DFT results

We ran r²SCAN+rVV10 on LaY3Mn4Si4 (space group P4mm) and found that its maximum local moment m_max is 3.61 μB, its saturation magnetization is 0.00 T, its spin polarization ratio at the Fermi energy (absolute value) is 0.00 % and its FM stabilisation energy against the most favourable competing order is -194 meV per magnetic atom. We ran r²SCAN+U on Bi2FeGaO6 (space group R3) and found that its density ρ is 8.58 g/cc and its formation energy ΔEcp relative to the most competing phases is 36 meV per atom. We ran r²SCAN+rVV10 on MgSb2Te4 (space group R-3m) and found that its phonon mean free path at 50% cumulative lattice thermal conductivity at room temperature (BTE, r2SCAN) is 14.3 nm and its τ_4ph⁻¹/τ_tot⁻¹ for heat-carrying modes (r2SCAN-BTE, T = 300 K) is 9.5 %. When AsTe3 (space group R-3m) is calculated with r²SCAN+rVV10, the theoretical Eg is 0.00 eV. When RaSrDy4O8 (space group Pmc21) is calculated with PBE0 (remark: without LO-TO splitting), the highest-frequency Γ mode without LO–TO splitting is 626 cm-1. We ran r2SCAN on CdGe2O5 (space group P-1) and found that its modulus of rigidity is 64 GPa and its elastic modulus is 167 GPa. We ran r²SCAN+rVV10 on BiInTe2(21-34) surface (space group R-3m) and found that its surface formation energy is 0.42 J/m2. We ran HSE06 on RbTbZnTe3 (space group Cmcm) (remark: 4f levels left out) and found that its theoretical Eg is 2.04 eV. When Rh6Sn3B2Bi2 (space group P-62m) is calculated with r2SCAN, the net spin moment is 0.00 μB per atom. We ran r2SCAN on La7Nb3W4O30 (space group P-1) and found that its theoretical Kane parameter Ep for the transition across the lowest direct bandgap is 0.01 eV. When InAsSe (space group Pnma) is calculated with G0W0 with spin-orbit coupling, the theoretical Eg is 1.43 eV. We ran r²SCAN+rVV10 on CaAl2O4 (monocalcium aluminate) (space group P21) and found that its bulk modulus B is 84 GPa. We ran r²SCAN+U on Cu2CoB2O6 (space group P21/c) and found that its ΔEf is -1.74 eV atom⁻¹. We ran r²SCAN+rVV10 on Hf5Sn3 (space group P63/mcm) and found that its modulus of rigidity is 56 GPa and its elastic modulus is 146 GPa. We ran r2SCAN on CsSb2F7 (space group C2/c) and found that its bulk modulus B is 18 GPa. We ran HSE06+D3 on BaCaPb (space group Pnma) and found that its theoretical Eg is 0.54 eV.